crystal	space group	functional	maximum polar LO phonon wavenumber [cm^-1]	experiment
Ba(PF6)2	P-4m2	r2SCAN and r2SCAN+rVV10	952	-
Ni(HSeO₃)₂·4H₂O	C2/c	r2SCAN+U+rVV10 and HSE06	3501	-
NaGdCl₄	P-1	r2SCAN+rVV10 and HSE06	305	-
LaOBr	P4/nmm	DFT-r2SCAN	528	-
Sr2AgGaF8	C2/m	DFT-r2SCAN	545	-
cubic antiperovskite K₃AuO	-	r2SCAN and r2SCAN+rVV10	317	-
Li₂Cu₂TeO₆	C2/m	r2SCAN and HSE06	731	-
Ca3LaP3	P213	DFT-r2SCAN	328	-
MnFeO(BO₃)	Pnma	r2SCAN+U and HSE06	1401	-
alpha-CaAlF₅	-	DFT-r2SCAN	800	-
Bi₂GeSe₄	R3m	r2SCAN and r2SCAN+rVV10	202	-
CsVO₃	Pbcm	DFT-r2SCAN	999	-
Rb₄CuSi₂O₇	P-1	r2SCAN and HSE06	1063	-
Ba2Cu2ZrSe5	C2/m	r2SCAN and r2SCAN+rVV10	231	-
Sr4SbPO	I4mm	r2SCAN and r2SCAN+rVV10	379	-
half-Heusler LuNiBi	F-43m	DFT-r2SCAN	187	-
CaAgPO₄	Cmcm	DFT-r2SCAN	1116	-
ZrF₄	C2/c	DFT-r2SCAN	690	-
MnZrSnO₆	P4₂nm	r2SCAN+U and HSE06	765	-
Ba2Sr2BiSbO	I4mm	r2SCAN and r2SCAN+rVV10	293	-
UB2O6	C2/c	r2SCAN and r2SCAN+rVV10	1574	-
Rb₂AgTaS₄	Fddd	r2SCAN and r2SCAN+rVV10	423	-
Y₃Fe₂Ga₃O₁₂ garnet	-	r2SCAN+U and HSE06	715	-
rock-salt MgS	-	DFT-r2SCAN	407	zone-centre LO phonon 430 cm⁻¹ (NaCl type)